Calculated properties

We ran r²SCAN+D3(BJ) on CaGa2O7P2 (space group No. 155) and found that its orientationally averaged electronic relative permittivity ε_r,∞ is 3.010, its orientationally averaged refractive index in the long-wavelength limit is 1.735 and its birefringence (n_e − n_o) is -0.072.
We ran MACE-MPA-0 (machine-learned potential) on Li2O4PbRb2 (space group No. 12) and found that its mean atomic volume is 15 Å3/atom.
When zinc aluminate spinel (-2.25% axial strain along [111] at fixed cross-section) is calculated with r2SCAN, the energy relative to the unstrained structure is 6.258 meV atom⁻¹ and the uniaxial stress (+ tensile, − compressive) is -9.565 GPa.
When AgBiCd (space group No. 186) is calculated with r2SCAN, the elastic stiffness coefficient c33 is 72.73 GPa, the elastic stiffness coefficient c44 is 10.42 GPa and the Poisson's ratio (Hill) is 0.452.
We ran PBEsol on CNbTi3 (space group No. 221) and found that its mean atomic volume is 15 Å3/atom.
When B2 RuAl (space group Pm-3m) (-3.6% uniaxial strain along [001]) is calculated with r2SCAN, the basal-plane ρλ is 5.903 10⁻¹⁶ Ω m², the ρ × λ parallel to the c axis is 5.015 10⁻¹⁶ Ω m², the energy relative to the unstrained structure is 14.69 meV atom⁻¹ and the uniaxial stress (+ tensile, − compressive) is -10.11 GPa.
When PbSnTe2 (space group R3m) (-2.4% uniaxial strain along [1-100]) is calculated with r²SCAN+rVV10, the energy relative to the unstrained structure is 2.429 meV atom⁻¹ and the uniaxial stress (+ tensile, − compressive) is -0.932 GPa.
When Al3NiPd2 (space group No. 123) is calculated with HSE12s, the mean atomic volume is 13 Å3/atom.
We ran rev-vdW-DF2 on AsPRh3 (space group No. 24) (under biaxial strain of +1.6% in the (100) plane) and found that its DOS near E_F (about ±0.2 eV) is 0.520 states/eV per atom.
When NaNbF6 (space group Fm-3m) (on the lattice of InNbF6) is calculated with r2SCAN, the calculated energy gap is 6.1 eV.
We ran PET-MAD-S 1.6 (machine-learned potential) on KRbLaBiSe4 (space group P2/m) and found that its isotropic shear modulus μ (Hill approximation) is 18.87 GPa, its Young's modulus E in the Hill approximation is 47.61 GPa, its highest phonon frequency at q = 0 for the cell used in the calculation is 157.9 cm-1, its enthalpy of mixing ΔH_mix from the P2/m end members Rb2LaBiSe4 and K2LaBiSe4 is 5.659 meV atom⁻¹, its Poisson's ratio (Hill) is 0.262 and its longitudinal acoustic velocity (polycrystalline average) is 3.407 km/s.
When Cs6OTe2 (space group Fm-3m) is calculated with r²SCAN+D3(BJ)-ATM, the mean atomic volume is 42 Å3/atom.
We ran r2SCAN on Al2NiRu2 (space group No. 107) and found that its a is 2.955 Å, its c-axis length is 14.64 Å, its theoretical density is 8.175 g/cm³, its average nearest-neighbor distance is 2.534 Å and its average distance between Ni and its 14 nearest neighbours is 2.710 Å.
We ran HSE06 on CsHNaP (space group No. 156) (at p = 2 GPa) and found that its calculated energy gap is 2.2 eV.
We ran HISS on Mo3Sb2Ta3 (space group No. 155) (using the V3Mo3Sb2 cell parameters) and found that its calculated energy gap is 0.0 eV.
We ran HSE06 on Ba3Nb2O9Sr (space group No. 164) (under biaxial strain of -4.5% in the (10-10) plane) and found that its calculated energy gap is 4.4 eV.